First-principles data

Q: What does rev-vdW-DF2 give for surface decomposition of SiF<sub>2</sub>* to SiF* + F* on the Si termination of TiSi<sub>2</sub>(111) in the C54 phase (remark: the surface itself rearranges)?
A: The Si-F distance in the transition state (breaking bond) is 2.24 Å, the magnitude of the transition state's imaginary frequency (rigid slab) is 167 cm-1, the net Bader charge on the adsorbate in the transition state is -0.79 e and the zero-point correction to the forward barrier is -0.03 eV.

Task: estimate the transition-state theory on RPBE//r2SCAN+rVV10 result for the reaction O-TiCl3* + H2O → O-TiCl2(OH)* + HCl (co-reactant's ligand exchange; following O-H* + TiCl4 → O-TiCl3* + HCl; the grafted Ti is bonded to one O and one OH of the surface) on amorphous InGaZnO<sub>4</sub> surface with an OH density of 6.9 nm⁻² (1.16 nm² supercell) (remark: r2SCAN+rVV10 missed its lab check on barriers; one patch of a glass that a learned potential made; the products lie above the transition state).
Answer: log10 of the rate of crossing the barrier in s⁻¹ (from the gas at 1 Torr, per free site, 100 °C) -3.2, log10 of the rate of crossing the barrier in s⁻¹ (from the gas at 1 Torr, per free site, 200 °C) -2.1, log10 of the rate of crossing the barrier in s⁻¹ (from the gas at 1 Torr, per free site, 300 °C) -1.4 and log10 of the rate of crossing the barrier in s⁻¹ (from the gas at 1 Torr, per free site, 400 °C) -0.9

Q: What does r2SCAN with HSE06 band edges give for H<sub>C</sub> in 3C-SiC?
A: The transition level above valence band (+1/0) is 2.09 eV and the transition level below conduction band (+1/0) is 0.14 eV.

Q: What does r2SCAN-D4//PBE0-D3(BJ) give for the gas-phase reaction InMe2(NHMe) → InMe2 + NHMe (remark: not checked against measurements)?
A: The bond dissociation enthalpy at 298 K is 262.8 kJ/mol.

Task: estimate the HSE06 result for the F_O defect in a-In-Ga-Zn-O with a cation ratio of In:Ga:Zn = 3:1:1 (O site with Zn–O = 2.07 Å and In–O = 2.12, 2.16, 2.22 Å before defect formation, E<sub>F</sub> = E<sub>CBM</sub>, chemical potentials from ½F<sub>2</sub> and ½O<sub>2</sub>) (remark: a learned potential made the glass; not checked against measurements; one site in one model).
Answer: formation energy (charge +1) -0.89 eV

Task: estimate the r2SCAN on r2SCAN+rVV10 geometries result for Be dopant on the Hf site at the 180° (010) domain wall in orthorhombic Pca2_1 Hf<sub>0.5</sub>Zr<sub>0.5</sub>O<sub>2</sub> (X<sub>2</sub>^- mode changes sign across the DW, polar layers unshifted (locally Pbca), [001] layered cation ordering, q = -2, site (0, 0, 0) in the nonpolar reference cell, 1 defect/53 Å² of DW, DW motion by O shifts across the cation plane) (remark: not checked against measurements).
Answer: barrier for the same area of wall without the defect 0.774 eV

Task: estimate the HSE06 result for the In<sub>Si</sub>–Vac<sub>Si</sub> complex in Si (μ<sub>tot</sub>(q = -1) = 2 μB, μ<sub>tot</sub>(q = -2) = 1 μB) (remark: it has rearranged away from the named sites; the spin is unsure; such values missed their lab check).
Answer: relaxation energy (charge -1, from the geometry of charge -2) 0.04 eV, Huang Rhys factor (charge -1, from the geometry of charge -2) 1.7, effective phonon energy (charge -1, along the -1/-2 configuration coordinate) 25 meV, relaxation energy (charge -2, from the geometry of charge -1) 0.04 eV, Huang Rhys factor (charge -2, from the geometry of charge -1) 1.7 and effective phonon energy (charge -2, along the -1/-2 configuration coordinate) 24 meV

Task: estimate the r2SCAN ΔSCF on r2SCAN+rVV10 geometries result for a surface Cu atom (bonded to 9 Cu, and to Cl of the adsorbate; level with the adsorbate-free surface's top heavy atom) beside intact adsorbed BCl2 on bare Cu(111) slab (coverage = 1.14/nm2) (remark: its lab check passed, but had no case like this).
Answer: core-level Cu 2p3/2 binding energy (from the Fermi level, calibrated to one measured line) 932.55 eV, core-level Cu 2p3/2 binding-energy shift (relative to the substrate's own line) -0.25 eV, initial-state part of the Cu 2p3/2 shift (relative to the substrate's own line) -0.39 eV and final-state (screening) part of the Cu 2p3/2 shift (relative to the substrate's own line) 0.14 eV

Q: What does DD-PBE0 on HSE06 geometries give for Y<sub>Si</sub> in quartz (SiO<sub>2</sub>) (space group P3<sub>2</sub>21) (charge 0, spin 1/2, about C1 symmetry, nucleus: Si with 4 O at 1.60 to 1.61 Å, 3.53 Å from the atom with the most spin) (remark: the isotropic part lacks core polarization)?
A: The isotropic ²⁹Si hyperfine coupling a is 1.51 MHz and the axial ²⁹Si hyperfine coupling b (A∥ = a + 2b) is -0.40 MHz.

Task: estimate the RPBE on rescaled rev-vdW-DF2 geometries result for C in place of one W atom 2.2 Å below the W(110) surface (C relaxes off the site) (remark: the same calculation in rev-vdW-DF2 missed its lab check on pure metals).
Answer: substitution energy (C taken from gaseous CH4 minus 2 H2, W returned to solid W) 4.13 eV and segregation energy (from the like site 4.4 Å deep, negative if this site is favored) -0.36 eV

Task: estimate the HSE06 result for Si on Zr's site in monoclinic ZrO2 (space group P21/c) (net spin 0 μB at charge 0 and 1 μB at charge -1, in a metastable form at charge -1) (remark: the host also self-traps holes; such values missed their lab check).
Answer: emission width at 0 K (hole capture at charge -1) 0.53 eV

Q: What does r2SCAN-D4//ωB97X-D3(BJ) give for the gas-phase dissociative ionization e⁻ + GaMe2(hfac) → GaMe(hfac) + CH3⁺ + 2 e⁻ (hfac: hexafluoroacetylacetonato) (remark: not checked against measurements)?
A: The thermochemical threshold energy at 0 K is 12.91 eV.

Task: estimate the RPBE//rev-vdW-DF2 result for MoO2 adsorbed on Si-terminated Mo3Si(110) (remark: the same calculation in rev-vdW-DF2 missed its lab check).
Answer: adsorption energy (negative if bound) -4.67 eV and formation energy (against Mo(s), H2O(g) and H2(g)) -1.08 eV

Task: estimate the scalar-relativistic r2SCAN result for a two-atom system of uncharged He and Ta in free space (lowest state found, impact parameter b = 0, vs. E<sub>cm</sub>) (remark: not checked against measurements; lacks spin-orbit coupling, which matters here).
Answer: distance of closest approach (at 1 eV) 1.670 Å, distance of closest approach (at 3 eV) 1.417 Å, distance of closest approach (at 10 eV) 1.161 Å, distance of closest approach (at 30 eV) 0.921 Å and distance of closest approach (at 100 eV) 0.664 Å

Task: estimate the r2SCAN result for an O atom (bonded to 3 Ga; 3.24 Å from the defect) at an O vacancy (charge 0; the missing O was bonded to 3 Ga; nearest metals Ga at 1.5 Å, Ga at 1.7 Å, Ga at 2.2 Å, Ga at 3.3 Å and Ga at 3.5 Å) in Ga<sub>2</sub>O<sub>3</sub> with an amorphous structure (remark: not checked against measurements; a learned potential made the glass; with the core hole its sign may differ).
Answer: initial-state O 1s binding-energy shift (relative to its element's mean in the defect-free film) 0.38 eV and initial-state O 1s binding-energy shift (relative to the same atom without the defect) -0.04 eV

Q: What does PBE0-D3(BJ) give for the gas-phase reaction GeCpCl3 → GeCl3 + Cp (remark: not checked against measurements)?
A: The bond dissociation enthalpy at 298 K is 244.0 kJ/mol and the reaction entropy at 298 K and 1 bar is 194 J/(mol K).

Task: estimate the PBEsol ΔSCF on r2SCAN+rVV10 geometries result for a surface Al atom (bonded to 6 Ru and 3 Al, and to F and C of the adsorbate; 0.1 Å above the adsorbate-free surface's top heavy atom) beside reacted CF (split into C (on Al and Ru) and F (on Al and Ru)) on clean RuAl(110) (coverage = 1.00/nm2) (remark: its lab check passed, but had no case like this; its calibration, in a metal, may not carry over; other products may be lower).
Answer: core-level Al 2p3/2 binding energy (from the Fermi level, calibrated to one measured line) 72.77 eV

Task: estimate the r2SCAN+rVV10//rev-vdW-DF2 result for CH<sub>3</sub>C(CH<sub>3</sub>)C(CH<sub>3</sub>)CH<sub>3</sub> on Ru(10-15) (remark: the same calculation in rev-vdW-DF2 missed its lab check on binding energies).
Answer: harmonic free energy of adsorption at 10 Pa (200 °C) -0.96 eV, harmonic free energy of adsorption at 10 Pa (300 °C) -0.67 eV and harmonic free energy of adsorption at 10 Pa (400 °C) -0.38 eV

Task: estimate the ωB97M-V//ωB97X-D3(BJ) result for removal of one neutral fluorine atom from gaseous HfF<sub>2</sub>Cl⁻ to leave HfFCl⁻ (remark: not checked against measurements).
Answer: dissociation energy at 0 K 6.86 eV

Q: What does r2SCAN+rVV10 give for single Sb atom on free-standing ML 1H-MoS<sub>2</sub> with one empty S column (as-landed position, N<sub>sheet</sub> = 79 with PBC)?
A: The highest filled level relative to the vacuum (on the atom's side) is -5.88 eV and the lowest empty level relative to the vacuum (on the atom's side) is -5.52 eV.

Task: estimate the scalar-relativistic ωB97M-V result for a two-atom system of uncharged I and Xe in free space (lowest state found, impact parameter b = 0, vs. E<sub>cm</sub>) (remark: not checked against measurements).
Answer: distance of closest approach (at 1 eV) 2.702 Å, distance of closest approach (at 3 eV) 2.411 Å, distance of closest approach (at 10 eV) 2.058 Å, distance of closest approach (at 30 eV) 1.714 Å, distance of closest approach (at 100 eV) 1.346 Å and distance of closest approach (at 300 eV) 1.037 Å

Q: What does r2SCAN give for the asymmetric 47° grain boundary (-1 0 1)/(0 0 -1) in MnP-type NiSi (remark: not checked against measurements; may depend on the cell's size)?
A: The grain boundary energy is 0.76 J/m².

Task: estimate the PW6B95-D3(BJ)//ωB97X-D3(BJ) result for the gas-phase reaction Ga(CH<sub>3</sub>)<sub>3</sub> + N<sub>2</sub>H<sub>4</sub> → Ga(NH<sub>2</sub>NH)(CH<sub>3</sub>)<sub>2</sub> + CH<sub>4</sub>.
Answer: reaction enthalpy at 298 K -67.6 kJ/mol

Q: What does TASK on r2SCAN+rVV10 geometries give for (001)-oriented polar orthorhombic Hf<sub>0.5</sub>Zr<sub>0.5</sub>O<sub>2</sub> (space group Pca2_1) between short-circuited (110)-oriented tungsten electrodes (8 cation planes thick, ordered alloy, bcc W strained to fit the film, abrupt single-domain model, polarization counted from cubic fluorite, with Ti in place of all the outermost cations at its top interface) (remark: not checked against measurements)?
A: The difference between the polarities in the two interfaces' mean electron barrier (polarized up minus down) is -0.04 eV.

Q: What does HSE06 give for the Mg<sub>Hf</sub>–Vac<sub>O</sub> complex in monoclinic HfO<sub>2</sub> (minimum-energy configuration at every charge state) (remark: the supercell may bias an open shell's anisotropy; a doubtful electronic state; not checked against measurements)?
A: The change in formation energy at a hydrostatic volume change of -1.5% (charge -1, Fermi level at the valence band top) is -10 meV, the change in formation energy at a hydrostatic volume change of +1.5% (charge -1, Fermi level at the valence band top) is 25 meV, the change in formation energy at -2% biaxial strain in the (001) plane (charge -1, Fermi level at the valence band top) is 10 meV, the change in formation energy at +2% biaxial strain in the (001) plane (charge -1, Fermi level at the valence band top) is -39 meV, the change in formation energy at -1% strain under uniaxial stress along [100] (charge -1, Fermi level at the valence band top) is 45 meV and the change in formation energy at +1% strain under uniaxial stress along [100] (charge -1, Fermi level at the valence band top) is -45 meV.

Q: What does optB88-vdW//r2SCAN+rVV10 give for tetrakis(dimethylamido)hafnium adsorbed on a full inhibitor layer of bis(dimethylamino)dimethylsilane (bound by SiMe2(NMe2)2 + H* → SiC4H12N* + C2H7N; 1.4 per nm²), less one molecule per cell, on OH-covered Cu<sub>2</sub>O(100) (5.6 bridging OH per nm²), a model for native Cu oxide (surface cell area 1.43 nm²) (remark: not checked against measurements)?
A: The molecular adsorption energy (negative if bound) is -1.60 eV.

Task: estimate the rev-vdW-DF2//r2SCAN+rVV10 result for the reaction Ga(hfac)2* + F* → Ga vacancy + GaF(hfac)2(g) at a top Ga atom (originally bonded to 5 F) on amorphous GaF<sub>3</sub> model (1.39 nm² supercell) (remark: not checked against measurements; crowded by its periodic images; one site of one small amorphous model).
Answer: desorption energy of the etch product 1.95 eV

Task: estimate the scalar-relativistic ωB97M-V result for a two-atom system of uncharged Sc and Lu in free space (lowest state found, impact parameter b = 0, vs. E<sub>cm</sub>) (remark: not checked against measurements).
Answer: distance of closest approach (at 1 eV) 2.162 Å, distance of closest approach (at 3 eV) 1.894 Å, distance of closest approach (at 10 eV) 1.622 Å, distance of closest approach (at 30 eV) 1.353 Å, distance of closest approach (at 100 eV) 1.067 Å and distance of closest approach (at 300 eV) 0.834 Å

Task: estimate the r2SCAN+rVV10 result for a pseudomorphic Rh film on the bare TiN(100) surface (2-monolayer film).
Answer: work function 4.44 eV, shortest distance from the first layer to substrate N 2.06 Å, Bader charge per atom of the first layer -0.15 e, magnitude of the top layer's Hirshfeld spin moment per atom 1.53 μB and top layer's d-band centre relative to the Fermi level -1.90 eV

Q: What does ωB97X-D3(BJ) give for the gas-phase oxidative addition NbCp(CO)3 + SiH4 → NbH(SiH3)Cp(CO)3?
A: The Hirshfeld charge on the Nb in the first reactant is 0.40 e, the Si-H distance (reacting bond in the second reactant) is 1.48 Å, the Si-H Mayer bond order (reacting bond in the second reactant) is 0.96 and the Hirshfeld charge on the Si in the second reactant is 0.29 e.

Q: What does ωB97M-V//ωB97X-D3(BJ) give for the gas-phase dissociative ionization e⁻ + MoCl3(OMe) → MoCl3 + OCH3⁺ (rearranged) + 2 e⁻ (remark: not checked against measurements)?
A: The thermochemical threshold energy at 0 K is 10.36 eV.

Q: What does PW6B95-D3(BJ)//ωB97X-D3(BJ) give for the gas-phase reaction Rh(acac) + CH<sub>3</sub>OH → RhH(CH<sub>3</sub>O)(acac) (acac: acetylacetonate) (remark: the same calculation in ωB97M-V missed its lab check on activation energies; a ground state's spin is unsure)?
A: The activation enthalpy at 298 K (from separated reactants, triplet path) is 46.7 kJ/mol.